Computed values

low-density amorphous InGaZnO4 (5.24 g/cm³), Ga atom (bonded to 4 O at 1.82 to 1.87 Å) (the 3rd highest in coupling of 3 such), pristine, quenched model 4 / DFT (r2SCAN) (remark: such values missed their lab check; a learned potential made the glass) / ⁷¹Ga quadrupole coupling C_Q (eQV_zz/h) 12.9 MHz / η (EFG) 0.72
amorphous Ga2O3, Ga atom (bonded to 4 O; 3.21 Å from the defect) at an O vacancy (charge +2; the missing O was bonded to 4 Ga; nearest metals Ga at 1.9 Å, Ga at 2.1 Å, Ga at 2.4 Å, Ga at 2.6 Å and Ga at 3.1 Å) / DFT (r2SCAN) (remark: such values missed their lab check; a learned potential made the glass) / ⁷¹Ga quadrupole coupling C_Q (eQV_zz/h) 12.8 MHz / η (EFG) 0.75
a-In-Ga-O (cation ratio In:Ga = 1:5), Ga atom (bonded to 4 O; 2.96 Å from the defect) at an O vacancy holding two H (charge 0; as two H on metals; the missing O was bonded to 3 Ga; nearest metals Ga at 2.0 Å, Ga at 2.0 Å, Ga at 2.5 Å, Ga at 3.2 Å and Ga at 3.6 Å) / DFT (r2SCAN) (remark: such values missed their lab check; a learned potential made the glass) / ⁷¹Ga quadrupole coupling C_Q (eQV_zz/h) 14.2 MHz / η (EFG) 0.85
amorphous In-Ga-Zn-O (In:Ga:Zn = 1:3:2), Ga atom (bonded to 5 O at 1.85 to 2.11 Å), pristine, quenched model 3 / LAK on r²SCAN geometries (remark: such values missed their lab check; a learned potential made the glass; the sign means little, as η is near 1) / ⁷¹Ga quadrupole coupling C_Q (eQV_zz/h) 14.7 MHz